Simulation summary

compound & symmetry & functional & result \\
\hline
ordered Pd2Sb0.5As0.5 & Cmc2_1 & r²SCAN & electron occupation of the 4s subshell per arsenic atom 1.6; occupied As 4s band centre relative to EF -11.91 eV; electron occupation of the 4p subshell per arsenic atom 3.4; occupied As 4p band centre relative to EF -4.67 eV \\
Ir2Rh2Co & Immm & r²SCAN & electron occupation of the 3d subshell per cobalt atom 7.7; occupied Co 3d band centre relative to EF -2.68 eV; electron occupation of the 4d subshell per rhodium atom 8.2; occupied Rh 4d band centre relative to EF -3.28 eV; electron occupation of the 5d subshell per iridium atom 7.9; occupied Ir 5d band centre relative to EF -3.73 eV \\
Ba4AsPI2 & P2/m & r²SCAN+rVV10 & electron occupation of the 3p subshell per phosphorus atom 5.0; DOS-weighted average of E − E_VBM over occupied P 3p states -0.37 eV; electron occupation of the 5p subshell per iodine atom 5.7; DOS-weighted average of E − E_VBM over occupied I 5p states -3.52 eV \\
InBiS2 & R-3m & r²SCAN+rVV10 & electron occupation of the 3p subshell per sulfur atom 4.6; occupied S 3p band centre relative to EF -3.70 eV \\
Ga6Rh4La & P-6m2 & r²SCAN & electron occupation of the 5d subshell per lanthanum atom 2.0; occupied La 5d band centre relative to EF -2.64 eV; electron occupation of the 4f subshell per lanthanum atom 0.2; occupied La 4f band centre relative to EF -1.63 eV; electron occupation of the 4d subshell per rhodium atom 8.4; occupied Rh 4d band centre relative to EF -2.54 eV \\
NbTiCP & P6_3mc & r²SCAN & electron occupation of the 3d subshell per titanium atom 2.9; occupied Ti 3d band centre relative to EF -2.90 eV; electron occupation of the 4d subshell per niobium atom 4.1; electron occupation of the 2p subshell per carbon atom 3.3; occupied C 2p band centre relative to EF -3.91 eV; electron occupation of the 3p subshell per phosphorus atom 3.7 \\
CuRh5Y6 & Cmmm & r²SCAN & electron occupation of the 4d subshell per yttrium atom 2.0; occupied Y 4d band centre relative to EF -2.48 eV; electron occupation of the 4d subshell per rhodium atom 8.4; occupied Rh 4d band centre relative to EF -2.47 eV; electron occupation of the 3d subshell per copper atom 9.7; occupied Cu 3d band centre relative to EF -3.27 eV \\
Sc2SbSe & Pnma & r²SCAN & electron occupation of the 3d subshell per scandium atom 1.8; occupied Sc 3d band centre relative to EF -2.74 eV; electron occupation of the 5s subshell per antimony atom 1.6; occupied Sb 5s band centre relative to EF -9.91 eV; electron occupation of the 5p subshell per antimony atom 4.1; occupied Sb 5p band centre relative to EF -2.96 eV \\
ZrTiAsP & P63mc & r²SCAN & electron occupation of the 4p subshell per arsenic atom 3.8; occupied As 4p band centre relative to EF -3.27 eV; electron occupation of the 3p subshell per phosphorus atom 3.8; occupied P 3p band centre relative to EF -4.12 eV \\
CuTi8C4 & C2/m & r²SCAN & electron occupation of the 3d subshell per titanium atom 2.8; occupied Ti 3d band centre relative to EF -2.05 eV; electron occupation of the 3d subshell per copper atom 9.7; occupied Cu 3d band centre relative to EF -2.65 eV; electron occupation of the 2p subshell per carbon atom 3.4; occupied C 2p band centre relative to EF -3.51 eV \\
PtC2N2H8Cl2 & P-1 & r²SCAN+rVV10 & electron occupation of the 2p subshell per carbon atom 2.8; DOS-weighted average of E − E_VBM over occupied C 2p states -6.78 eV; electron occupation of the 3p subshell per chlorine atom 5.5; DOS-weighted average of E − E_VBM over occupied Cl 3p states -3.57 eV \\
Ba2ZnGa3 & Fmmm & r²SCAN & electron occupation of the 5p subshell per barium atom 6.0; occupied Ba 5p band centre relative to EF -13.74 eV; electron occupation of the 3d subshell per zinc atom 10; occupied Zn 3d band centre relative to EF -7.18 eV; electron occupation of the 4s subshell per gallium atom 1.3; occupied Ga 4s band centre relative to EF -6.05 eV \\